r2SCAN on HSE06 geometries run on α-Al2O3 (space group R-3c), Be on Al's site, charge +2, spin 3/2, about C3 symmetry, nucleus: Al with 6 O at 1.83 to 2.00 Å, 1.9 Å from the atom with the most spin, mean of 3 alike (remark: the isotropic part lacks core polarization) finished: isotropic ²⁷Al HFCC = -7.57 MHz, axial part b of the aluminum-27 hyperfine interaction (A∥ = A_iso + 2b) = 0.39 MHz
DD-r2SCAN run on 4H-SiC (space group P6_3mc, hexagonal), Ge at the Si position next to a Si-site vacancy, on the hexagonal site of Si and the hexagonal site of Si, net spin 2 μB at charge 0 and 3 μB at charge -1, in a metastable form at charge 0 (remark: the same atoms are lower as another defect; may be a broken-symmetry spin state; the pair isn't bound at some charges; such values missed their lab check) finished: free-to-bound emission linewidth at 0 K (electron capture in charge state 0) = 0.32 eV, spectral width of the emission at T = 0 K (h⁺ capture, initial q = -1) = 0.32 eV
HSE06 on r2SCAN geometries run on In-Ga-Zn oxide (amorphous, 1:4:1 metal atomic ratio), O atom (bonded to 2 In, 1 Ga and 1 Zn; 3.88 Å from the defect) at an O vacancy holding two H (charge 0; as two H on metals; the missing O was bonded to 3 Ga and 1 Zn; nearest metals Ga at 1.7 Å, Ga at 2.0 Å, Ga at 2.4 Å, Zn at 2.7 Å and Ga at 3.5 Å) (remark: such values missed their lab check; a learned potential made the glass; the sign means little, as η is near 1) finished: oxygen-17 quadrupolar coupling C_Q = -3.31 MHz
r2SCAN+rVV10//rev-vdW-DF2 run on reaction Cu(P(CH3)3)(Cp)* → Cu(cyclo[CCHCHCHCH])(P(CH3)3)* + H* on Al-terminated θ-CuAl2(001) precovered with 3.3 (Cp) per nm², 1.83 nm² cell (remark: the same calculation in rev-vdW-DF2 missed its lab check on clean surfaces' barriers; the surface itself rearranges; the layer rearranges into a higher form than its reference, and a lower one may exist; the search may have missed a lower arrangement of the layer; any barrier to entering the layer is left out) finished: ETS − E(gas-phase reactant) = 0.28 eV
RPBE//r2SCAN+rVV10 run on hydroxyl-covered (0001) face of hexagonal La2O3 with an areal density of 10.0 OH nm⁻², reaction OH* + N2H4 → NHNH2* + H2O (surface group's replacement), 1.20 nm² cell (remark: not checked against measurements; the barrier may be largely the molecule's release from another site; the saddle may be that of another motion) finished: activation barrier relative to the adsorbed state = 1.04 eV, ΔE‡ measured from the infinitely separated reactants = 0.96 eV, energy barrier of the reverse surface reaction, from adsorbed products = 0.04 eV, overall kinetic barrier for reaction and desorption (largest cumulative climb between any state and a later one) = 1.12 eV
HSE06 + one-dimensional multiphonon theory run on diamond (C), S substitutional next to a H interstitial, net spin 1 μB at charge 0 and 0 μB at charge -1 (remark: such values missed their lab check badly, and real capture can be far faster) finished: direct NMP electron capture cross section, 300 K, charge state 0 = 8.2e-16 cm², direct NMP electron capture cross section, 150 K, charge state 0 = 1.1e-15 cm², direct NMP electron capture cross section, 450 K, charge state 0 = 7.1e-16 cm², nonradiative electron capture coefficient at 300 K, direct multiphonon emission, for a center initially in charge state 0 = 1.4e-08 cm³/s, Eσ for electron capture near 300 K, initial charge state q = 0 = -0.01 eV
LC-ωPBE-D3(BJ)/SMD//B3LYP-D4 run on aqueous oxidation of the SiH(OH)-Si back bond at an edge site of an H-capped Si10 cluster modelling silicon (100), by peracetic acid with HF, 3 further explicit waters, etchant at 1 mol/L, its parts already together, multistep oxidation (remark: this method missed its lab check) finished: ΔG of the reactant complex vs. separated reactants (25 °C) = 19.9 kJ mol⁻¹, activation free energy ΔG‡ from the isolated reactants to TS1 at 25 °C (H transfer with formation of the Si-O bond) = 70.5 kJ mol⁻¹, free energy of the adduct intermediate relative to the isolated reactants at 25 °C = 65.3 kJ mol⁻¹, free energy of the second transition state (formation of the Si-O bond with cleavage of the Si-Si and O-O bonds) with respect to the isolated reactants at 25 °C = 84.7 kJ mol⁻¹, Gibbs free energy of the product complex relative to the separated reactants at 25 °C = -482.8 kJ mol⁻¹
DD-PBE0 on HSE06 geometries run on ZrHfO4 (space group Pc, monoclinic), Al at the Zr position next to F at the O position, polar orthorhombic phase, Hf and Zr in alternate (001) planes, charge -1, spin 1/2, on the O site with 1 Hf and 2 Zr at a mean 2.11 Å, about C1 symmetry, nucleus: Zr with 7 O at 2.06 to 2.29 Å, 3.49 Å from the atom with the most spin finished: site spin magnetisation (Voronoi-cell integration) = 0.058 electrons